Computed values

Q: What does ωB97M-V//ωB97X-D3(BJ) give for gaseous GeH2(NH3) (name: amminedihydridogermanium)?
A: The Ge 4p character of the orbital vacated on vertical ionization is 59 %, the Ge 4s character of the orbital vacated on vertical ionization is 22 %, the H 1s character of the orbital vacated on vertical ionization is 16 % and the RMS radius of the orbital vacated by vertical ionization is 1.7 Å.

Task: estimate the ωB97M-V//ωB97X-D3(BJ) result for gaseous GeMe2Cl (name: chlorodimethylgermanium).
Answer: Ge 4p character of the orbital vacated on vertical ionization 50 %, Ge 4s character of the orbital vacated on vertical ionization 14 %, C 2p character of the orbital vacated on vertical ionization 12 %, Cl 3p character of the orbital vacated on vertical ionization 12 %, H 1s character of the orbital vacated on vertical ionization 6 % and RMS radius of the orbital vacated by vertical ionization 1.8 Å

Q: What does ωB97M-V//ωB97X-D3(BJ) give for gaseous GeF (name: fluorogermylidyne radical)?
A: The Ge 4p character of the orbital vacated on vertical ionization is 90 %, the F 2p character of the orbital vacated on vertical ionization is 6 % and the RMS radius of the orbital vacated by vertical ionization is 1.7 Å.

Task: estimate the ωB97M-V//ωB97X-D3(BJ) result for gaseous GeH2(OMe2) (name: (dimethyl ether)dihydridogermanium).
Answer: Ge 4p character of the orbital vacated on vertical ionization 59 %, Ge 4s character of the orbital vacated on vertical ionization 21 %, H 1s character of the orbital vacated on vertical ionization 18 % and RMS radius of the orbital vacated by vertical ionization 1.7 Å